Simulation summary

compound  space group  system  theory  lowest zone-centre optic mode frequency (negative when imaginary) [cm⁻¹]
Hf2VCN2  Immm, orthorhombic  -  PET-MAD-S 1.6 (machine-learned potential)  132.4
sudburyite (PdSb)  P63/mmc  +3% biaxial strain in the (10-10) plane  PBE  76.45